Simulation summary

We ran PBEsol on MoNaCl6 in R-3, rhombohedral (uniaxially strained by +1% along [0001]) and found that its DOS near EF (about ±0.2 eV) is 0.678 states/eV per atom, its spin polarization P close to the Fermi level is 99.41 %, its largest single-site spin moment (m_max) is 0.729 μ_B, its energy difference ΔE with respect to the unstrained lattice is 0.129 meV/atom and its uniaxial stress (+ tensile, − compressive) is 0.165 GPa.

We ran HSE06 on Gd3ScO in Pm-3m (remark: not the ground state) and found that its stiffness matrix element C44 is 56.78 GPa, its largest single-site spin moment (m_max) is 7.268 μ_B, its Poisson's ratio (Voigt–Reuss–Hill average) is 0.246, its longitudinal sound velocity vl (polycrystalline) is 4.151 km s⁻¹, its polycrystalline shear wave velocity is 2.410 km s⁻¹ and its elastic Debye temperature θD is 273.2 K.

We ran HSE06 on ScIr2In in P4/mmm and found that its calculated energy gap is 0.0 eV.

We ran HISS on PbGe3 in R3m, rhombohedral and found that its mean atomic volume is 27 Å³ per atom.